DFT results

[MACE-MPA-0 (machine-learned potential)] Ce2ZrS6 in P-3m1, neutral Ce vacancy, 36-atom cell, from the pure elements: E_f = 7.72 eV
[GFN1-xTB (tight binding)] InGa2Al2PAs4 in Cm: Voigt–Reuss–Hill shear modulus = 27.20 GPa, VRH Young's modulus = 71.16 GPa, highest zone-center phonon frequency of the computed cell = 415.6 cm⁻¹
[r2SCAN] quartz-type GeO2, (0001) face, film thickness 19.0 Å: surface energy = 0.75 J/m^2
[PBE] In3P2As in I-4m2, neutral O interstitial, 30-atom cell: maximum displacement of a host atom from its unrelaxed position = 0.602 Å
[r2SCAN] CuAl5, (001)-oriented film, approximately 13 Å thick, {111} in cubic notation: electron work function = 4.18 eV
[PBEsol] orthorhombic ordered Hf0.5Ti0.5Si2 in Amm2, v_Si^0 (site 2 of 4), 30 atoms per supercell: average outward relaxation of the first-neighbor shell around the defect = -0.042 Å, maximum displacement of a host atom from its unrelaxed position = 0.256 Å
[PBE0@PBE] tetragonal HfS2 in I-42d, (1 1 0) face, film thickness 5.8 Å (remark: doubtful: the cells may differ in a second way, such as a distortion that only some of them made, so their differences needn't come from the stated change): computed smallest valence-to-conduction band gap at the same k-point = 3.740 eV
[PBEsol+D3] cubic Au in Fm-3m, (1 1 1) face, film thickness 16.5 Å (remark: doubtful: it includes the strain energy of another functional's geometry): surface energy = 1.97 J/m^2; vs lab value: Au (Fm-3m): mean surface energy 1.41 J/m² (at melting point, in vacuum, zero creep)
[LDA] tetragonal CuS in P42/mmc, Li_Cu, 1 of 16 replaced: N(E) within ~0.4 eV of EF = 0.351 states/eV per atom
[HSEsol] KAlF4, (100) film, about 7 Å thick (on the ordered crystal's own axes), with Br for the outermost F: computed smallest valence-to-conduction band gap at the same k-point = 5.690 eV
[PBE] Ruddlesden–Popper Cs2CdCl4, (1 0 0) face, film thickness 10.8 Å: E_vac − E_VBM = 5.97 eV
[PBEsol] rhombohedral Pb5S3SeTe in R3m, Bi_Pb (site 1 of 5), 1 of 20 replaced: substitution energy = 0.77 eV
[optB86b-vdW] trigonal Sn4Pt4S4SbSe11 in P3m1: N(E) within ~0.4 eV of EF = 0.297 states/eV per atom
[LDA] ilmenite-type MgGeO3 in R-3: ΔEf = -2.51 eV/atom; vs lab value: MgGeO3 (phase not stated): formation enthalpy -1208.3 kJ/mol, or -2.5046 eV/atom (298 K)
[PBE] rhombohedral IrCo3Si4 in R3, Si_Ir^0, 32 atoms per supercell: average outward relaxation of the first-neighbor shell around the defect = -0.050 Å, maximum displacement of a host atom from its unrelaxed position = 0.206 Å
[LDA] SnPt2Se6 in R-3, neutral Se-on-Sn antisite, 36-atom cell, from the pure elements (remark: doubtful: it includes the strain energy of another functional's geometry): E_f = 1.70 eV
[vdW-DF-cx] monoclinic ordered W0.5Mo0.5Te2 in Pm, ultrathin sheet, 2L: N(E) within ~0.2 eV of EF = 0.238 states/eV per atom
[WC] CsZrBr3 in P63/mmc, (10-10) surface, 20.7 Å film (remark: doubtful: it includes the strain energy of another functional's geometry): surface energy = 0.11 J/m^2
[r2SCAN] B2CTe, Sb_Te in a sheet, 11.1% Sb doping (remark: doubtful): N(E) within ~0.4 eV of EF = 0.193 states/eV per atom
[PBE] Pt3PdBiSb7 in R3: N(E) within ~0.4 eV of EF = 0.287 states/eV per atom, ΔH_mix relative to Pt3PdBi8 (R-3) and Pt3PdSb8 (R-3) = 8.206 meV/atom
[r2SCAN+D4] tetragonal Ga3AsSb2 in I-4m2, (1 0 0) face, film thickness 4.2 Å: computed smallest valence-to-conduction band gap at the same k-point = 1.002 eV
[LDA] orthorhombic La3Pb7 in Cmmm, (0 1 0) face, film thickness 13.0 Å: computed bandgap = 0.00 eV
[HSE06+D3(BJ)] trigonal Mg2CdZnO4 in P3m1: computed widest DOS gap near the Fermi level EF = 2.302 eV, computed E_LUMO − E_HOMO = 2.302 eV
[PBEsol] tetragonal RuFe2Ni in P4/mmm, (1 1 0) face, film thickness 6.3 Å: net spin moment = 1.38 Bohr magnetons per atom
[PBEsol] chalcopyrite AgGaS2 in I-42d, (110) surface, 8.0 Å film: electron affinity (EA) = 4.31 eV
[PET-OMat-S (machine-learned potential)] tetragonal Fe2CoO3 in I4/mmm, (0 0 1) face, film thickness 12.6 Å: surface energy = 0.68 J/m^2
[LDA] rhombohedral GeSb2SeTe3 in R3m, ultrathin sheet, 1-layer-thick film: ΔEf = -0.10 eV/atom
[PBE+D3(BJ)] ZrNI in R-3m, sheet, 1 layer: CBM effective mass = 0.62 m_0
[r2SCAN] tetragonal Ta4BC in P4/mcc, Ta-site vanadium, 1 of 16 replaced (remark: doubtful: the cells may differ in a second way, such as a distortion that only some of them made, so their differences needn't come from the stated change): lattice constant a = 5.641 Å, c = 4.928 Å, avg. dopant–NN distance (4 neighbors) = 2.366 Å, volume change per atom = -1.318 %
[LDA] tetragonal ordered Sn0.0625Si0.4375Ge0.5 in I-4m2, Ge_Si^0 (site 1 of 2), relative to the pure elements, supercell of 32 atoms: E_f = -0.02 eV
[PBE+D3(BJ)] rhombohedral ordered GaSe0.5S0.5 in R3m, ultrathin sheet, 4L: energy of cleavage = 0.31 J/m^2
[revPBE] Sc2GaN3 in Immm, (010) surface, 4.5 Å film: electron affinity (EA) = 2.52 eV